Calculated properties

r²SCAN+U predicts that Mn₂Ca₂O₇ (P1̄, triclinic) has an average Bader charge of Ca of 1.65 e, an average Bader charge of Mn of 2.01 e and an average Bader charge of O of -1.05 e.
r²SCAN+rVV10 gives K₄Sb₃ (Cmcm, orthorhombic) an average Bader charge of K of 0.75 e and an average Bader charge of Sb of -1.00 e.
DFT-r2SCAN predicts that CoNb₆As₂ (P6̄2m, hexagonal) has an average Bader charge of Nb of 0.73 e, an average Bader charge of Co of -1.43 e and an average Bader charge of As of -1.49 e.
DFT-r2SCAN predicts that Y₈Ge₃AsS₄ (R3̄m, rhombohedral) has an average Bader charge of Y of 1.78 e, an average Bader charge of Ge of -2.06 e, an average Bader charge of As of -1.89 e and an average Bader charge of S of -1.55 e.
r²SCAN+rVV10 predicts that CrMn₂Te₆ (P3̄1m, trigonal) has an average Bader charge of Mn of 0.84 e, an average Bader charge of Cr of 0.96 e and an average Bader charge of Te of -0.44 e.
DFT-r2SCAN gives ordered Zr₀.₇₅Ti₀.₂₅ (Imm2, orthorhombic) an average Bader charge of Zr of -0.03 e and an average Bader charge of Ti of 0.10 e.
r²SCAN+rVV10 gives CdK₂Cl₃F (Immm, orthorhombic) an average Bader charge of K of 0.87 e, an average Bader charge of Cd of 1.32 e, an average Bader charge of Cl of -0.76 e and an average Bader charge of F of -0.80 e.
DFT-r2SCAN predicts that B2 PbS has an average Bader charge of Pb of 1.05 e and an average Bader charge of S of -1.05 e.
DFT-r2SCAN predicts that Ni6ZnP (R-3m) has an average Bader charge of Ni of -0.01 e, an average Bader charge of Zn of 0.34 e and an average Bader charge of P of -0.31 e.
DFT-r2SCAN predicts that GaTi₅Te₂ (I4/mcm, tetragonal) has an average Bader charge of Ti of 0.95 e, an average Bader charge of Ga of -1.46 e and an average Bader charge of Te of -1.64 e.
r²SCAN+rVV10 gives (C₄H₆O₄)(CH₄N₂S)₂ (P1̄, triclinic) an average Bader charge of C of 1.03 e, an average Bader charge of H of 0.31 e, an average Bader charge of O of -1.19 e, an average Bader charge of N of -1.31 e and an average Bader charge of S of -0.21 e.
DFT-r2SCAN gives defect stannite Ga₂ZnSe₄ (I4̄2m, tetragonal) an average Bader charge of Zn of 0.81 e, an average Bader charge of Ga of 1.08 e and an average Bader charge of Se of -0.74 e.